{"compound": "Au2PSe", "space_group": "No. 166", "method": "r²SCAN", "mean density of states in a window of roughly ±0.2 eV centred on EF [states/eV per atom]": 0.429, "Fermi-surface average of vF [10⁵ m/s]": 8.368}
{"compound": "NiSe2", "space_group": "No. 12", "system": "(001) biaxial strain, ε = +3.6%", "method": "BLYP", "mean density of states in a window of roughly ±0.2 eV centred on EF [states/eV per atom]": 0.560}
{"compound": "Pb5Bi2O2", "space_group": "No. 123", "method": "SCAN", "mean density of states in a window of roughly ±0.2 eV centred on EF [states/eV per atom]": 0.061}
{"compound": "MnIr3Al2", "space_group": "P-3m1", "system": "at 20 GPa", "method": "DFT-LDA", "mean density of states in a window of roughly ±0.2 eV centred on EF [states/eV per atom]": 0.325, "spin polarization near EF [%]": 97.65, "largest on-site spin moment [Bohr magnetons]": 3.104, "MCA energy (positive for easy-axis anisotropy) [meV/atom]": 0.122, "E_MCA/V (easy axis positive) [MJ/m³]": 1.585, "μ_orb of the most magnetic element [Bohr magnetons]": 0.094}
{"compound": "ScSi2", "space_group": "No. 63", "system": "+3% shear, axes [010] and [100]", "method": "vdW-DF3-opt2", "mean density of states in a window of roughly ±0.2 eV centred on EF [states/eV per atom]": 0.390}
{"compound": "MnCo3Al2", "space_group": "No. 65", "system": "pressure: 8 GPa", "method": "TASK", "mean density of states in a window of roughly ±0.2 eV centred on EF [states/eV per atom]": 0.369, "spin polarization near EF [%]": 32.66, "largest on-site spin moment [Bohr magnetons]": 3.452}
{"compound": "CuSnSb2", "space_group": "No. 122", "system": "(001) biaxial strain, ε = +0.75%", "method": "r²SCAN", "mean density of states in a window of roughly ±0.2 eV centred on EF [states/eV per atom]": 0.505, "strain energy Es [meV/atom]": 0.337, "mean in-plane stress σ∥ (positive = tensile) [GPa]": 0.327}
{"compound": "VCo3", "space_group": "No. 221", "system": "(111) biaxial strain, ε = +1%", "method": "r²SCAN", "mean density of states in a window of roughly ±0.2 eV centred on EF [states/eV per atom]": 0.677, "Fermi-surface average of vF [10⁵ m/s]": 3.034, "strain energy Es [meV/atom]": 3.999, "mean in-plane stress σ∥ (positive = tensile) [GPa]": 6.001}
{"compound": "hexagonal WN", "space_group": "No. 187", "system": "+6.75% shear, axes [0001] and [1-100]", "method": "HSE", "mean density of states in a window of roughly ±0.2 eV centred on EF [states/eV per atom]": 0.451, "Fermi-surface average of vF [10⁵ m/s]": 7.576, "strain energy Es [meV/atom]": 18.94, "shearing stress [GPa]": 8.080}
{"compound": "BaTiS3", "space_group": "No. 221", "method": "WC", "mean density of states in a window of roughly ±0.2 eV centred on EF [states/eV per atom]": 0.266}
{"compound": "RhPt2AlGa", "space_group": "Cmmm", "system": "+2.4% biaxial strain in the (100) plane", "method": "r²SCAN", "mean density of states in a window of roughly ±0.2 eV centred on EF [states/eV per atom]": 0.280, "mean in-plane stress σ∥ (positive = tensile) [GPa]": 6.843}
{"compound": "TaIr2", "space_group": "No. 227", "method": "LDA (VWN)", "mean density of states in a window of roughly ±0.2 eV centred on EF [states/eV per atom]": 1.197}